First-principles data

With RPBE on rescaled r²SCAN geometries (VASP), we obtain for Ca_Au at the (111) intrinsic stacking fault in cubic gold in Fm-3m (vs. its position in the bulk host) (remark: not checked against measurements) an E_seg (hexagonal stacking, 1.2 Å from the fault midplane) of -0.043 eV and a segregation energy in a cubic-stacked layer 3.6 Å from the fault centre of -0.025 eV.

Calculations on As substituting for Ga at the (111) coherent twin boundary in cubic gallium phosphide in F-43m (rotational twin, 0 charge state, energy at its bulk site set to zero) with r²SCAN (VASP) (remark: not checked against measurements) yield a relative energy of the site in a hexagonally stacked layer 1.2 Å from the fault centre towards the anion-terminated face of -0.053 eV, an E_seg (cubic stacking, 2.0 Å from the fault midplane toward the cation face) of -0.139 eV, a segregation energy E_seg (negative if favorable) in locally cubic stacking, 4.3 Å from the fault center on the anion-face side of 0.007 eV, an E_seg (cubic stacking, 5.1 Å from the fault midplane toward the cation face) of 0.003 eV and a segregation energy E_seg (negative if favorable) in locally cubic stacking, 7.5 Å from the fault center on the anion-face side of 0.000 eV.

With PBEsol on rescaled r²SCAN geometries (VASP), we obtain for In_Al at the (111) intrinsic stacking fault in cubic aluminum phosphide in F-43m (net charge 0, measured from its energy on the bulk site) (remark: not checked against measurements) a segregation energy in a hexagonally stacked layer 0.4 Å from the fault centre towards the cation face of -0.009 eV and a relative energy of the site in a hexagonally stacked layer 2.8 Å from the fault centre towards the anion-terminated face of -0.015 eV.

Calculations on V substituting for Ge at the (111) coherent twin boundary in cubic germanium in Fd-3m (net charge +1, measured from its energy on the bulk site) with PBEsol on rescaled r²SCAN geometries (VASP) (remark: not checked against measurements; the charge may not stay on the guest) yield an E_seg (hexagonal stacking, 1.2 Å from the fault midplane) of 0.013 eV and a segregation energy in a cubic-stacked layer 2.1 Å from the fault centre of -0.017 eV.

With r²SCAN (VASP), we obtain for interstitial H at the triple Shockley stacking fault (5,3) on (0001) in SiC in P63mc (4H polytype, Zhdanov numbers counted towards the Si face, charge +1, relative to its lowest site in the bulk on the polar fault's lower-energy side) (remark: not checked against measurements; a relaxation didn't converge; uncertain by about 0.01 eV from the potential step across the fault) an E_site (0.3 Å from the fault midplane toward the cation face, neighbors: 1 C) of 0.201 eV, an E_site (0.5 Å from the fault midplane toward the anion face, neighbors: 1 C) of 0.180 eV, an E_site (2.2 Å from the fault midplane toward the anion face, neighbors: 1 C) of 0.139 eV, an E_site (3.3 Å from the fault midplane toward the cation face, neighbors: 1 C) of 0.198 eV, an E_site (4.7 Å from the fault midplane toward the anion face, neighbors: 1 C) of 0.074 eV and an E_site (12.9 Å from the fault midplane toward the cation face, neighbors: 1 C) of 0.252 eV.

Calculations on Sb_Al at the (111) intrinsic stacking fault in cubic aluminum in Fm-3m (vs. its position in the bulk host) with PBEsol on rescaled r²SCAN geometries (VASP) (remark: not checked against measurements) yield an E_seg (hexagonal stacking, 1.2 Å from the fault midplane) of -0.120 eV and a segregation energy in a cubic-stacked layer 3.5 Å from the fault centre of -0.020 eV.

Calculations on interstitial K at the extrinsic stacking fault on (111) in Si in Fd-3m (charge +1, relative to its lowest site in the bulk) with PBEsol on rescaled r²SCAN geometries (VASP) (remark: not checked against measurements) yield a site energy ΔE for 10-fold Si coordination, 0.4 Å from the central plane of the planar defect of 0.006 eV and a site energy ΔE for 6-fold Si coordination, 3.1 Å from the central plane of the planar defect of -1.476 eV.

With RPBE on rescaled PBEsol geometries, we obtain for the solute Sn on the (0001) surface of Ru in P63/mmc (unreconstructed, with the A step (close-packed, with a square microfacet), on the vicinal (01-19) surface with terraces 10.5 Å wide on average, between A and B steps in turn, one Sn per 8.1 Å of step, relative to Sn in place of a top-layer Ru atom in the terrace's middle) (remark: not checked against measurements) a relative energy of the solute on a step-edge Ru lattice site of -0.34 eV, a site energy for substitution of a top-layer Ru atom at the foot of the step of 0.71 eV, a site energy as a step-attached adatom (extra Ru atom referenced to the bulk) of -0.33 eV and an E_site (solute adatom on the terrace, μ_Ru = E_bulk per atom) of 0.59 eV.

With HSE06 on r²SCAN geometries (VASP), we obtain for Sb vacancy at an intrinsic stacking fault on the (111) plane of cubic indium antimonide in F-43m (+1 charge state, referenced to the corresponding bulk site on the energetically favored side of the polar fault) (remark: not checked against measurements; the reference site may not be converged; uncertain by about 0.005 eV from the potential step across the fault) a relative energy of the site in a hexagonally stacked layer 0.5 Å from the fault centre towards the anion-terminated face of -0.051 eV and a segregation energy in a hexagonally stacked layer 3.3 Å from the fault centre towards the cation face of -0.016 eV.

With r²SCAN (VASP), we obtain for Sb_Ga at the ESF on the (111) plane in cubic gallium arsenide in F-43m (net charge 0, measured from its energy on the bulk site) (remark: not checked against measurements) a segregation energy E_seg (negative if favorable) in locally cubic stacking, 1.2 Å from the fault center on the anion-face side of -0.176 eV, a segregation energy in a hexagonally stacked layer 2.0 Å from the fault centre towards the cation face of -0.090 eV, a relative energy of the site in a hexagonally stacked layer 4.5 Å from the fault centre towards the anion-terminated face of -0.087 eV, an E_seg (cubic stacking, 5.3 Å from the fault midplane toward the cation face) of -0.182 eV and an E_seg (cubic stacking, 8.6 Å from the fault midplane toward the cation face) of -0.012 eV.

With PBEsol on rescaled r²SCAN geometries (VASP), we obtain for Ti substituting for In at the (111) coherent twin boundary in cubic indium phosphide in F-43m (rotation twin, charge state +1, relative to the same bulk site on the lower-energy side of the polar boundary) (remark: not checked against measurements; uncertain by about 0.005 eV from the potential step across the fault) a relative energy of the site in a hexagonally stacked layer 1.3 Å from the fault centre towards the anion-terminated face of -0.035 eV and an E_seg (cubic stacking, 2.1 Å from the fault midplane toward the cation face) of -0.010 eV.

Calculations on the Ag impurity on the (111) surface of cubic copper in Fm-3m (unreconstructed vicinal (557) surface, A-type steps, terrace width 12.4 Å, one Ag per 7.6 Å of step length, relative to Ag substituting for a surface Cu atom at the terrace center) with PBEsol (remark: not checked against measurements) yield a relative energy of the solute on a step-edge Cu lattice site of -0.17 eV, a site energy for substitution of a top-layer Cu atom at the foot of the step of 0.05 eV, a site energy as a step-attached adatom (extra Cu atom referenced to the bulk) of -0.03 eV and an E_site (solute adatom on the terrace, μ_Cu = E_bulk per atom) of 0.50 eV.

With r²SCAN (VASP), we obtain for Si substituting for B at the (111) coherent twin boundary in cubic boron arsenide in F-43m (rotation twin, charge state +1, relative to the same bulk site on the lower-energy side of the polar boundary) (remark: not checked against measurements; uncertain by about 0.005 eV from the potential step across the fault) a relative energy of the site in a hexagonally stacked layer 1.1 Å from the fault centre towards the anion-terminated face of -0.059 eV, an E_seg (cubic stacking, 1.7 Å from the fault midplane toward the cation face) of -0.011 eV, a segregation energy E_seg (negative if favorable) in locally cubic stacking, 3.8 Å from the fault center on the anion-face side of -0.005 eV, an E_seg (cubic stacking, 4.5 Å from the fault midplane toward the cation face) of 0.025 eV and a segregation energy E_seg (negative if favorable) in locally cubic stacking, 6.6 Å from the fault center on the anion-face side of -0.001 eV.

Calculations on Zr_Ag at the (111) intrinsic stacking fault in cubic silver in Fm-3m (vs. its position in the bulk host) with RPBE on rescaled r²SCAN geometries (VASP) (remark: not checked against measurements) yield an E_seg (hexagonal stacking, 1.2 Å from the fault midplane) of 0.025 eV and a segregation energy in a cubic-stacked layer 3.6 Å from the fault centre of 0.003 eV.

With r²SCAN (VASP), we obtain for zinc on a gallium site at an antiphase domain boundary lying on (110) in cubic gallium antimonide in F-43m (net charge -1, measured from its energy on the bulk site) (remark: not checked against measurements) an E_site at d = 1.0 Å from the fault center (neighbors: 1 Ga, 3 Sb) of 0.202 eV, a site energy ΔE for 4-fold Sb coordination, 3.3 Å from the central plane of the planar defect of -0.021 eV and a site energy ΔE for 4-fold Sb coordination, 5.4 Å from the central plane of the planar defect of 0.006 eV.

Calculations on magnesium on an aluminum site at an antiphase domain boundary lying on (111) in cubic scandium trialuminide in Pm-3m (displacement vector 1/2[1-10], relative to its bulk site) with RPBE on rescaled r²SCAN geometries (VASP) (remark: not checked against measurements) yield an E_site at d = 1.1 Å from the fault center (neighbors: 8 Al, 4 Sc) of 0.079 eV and an E_site at d = 1.1 Å from the fault center (neighbors: 9 Al, 3 Sc) of -0.238 eV.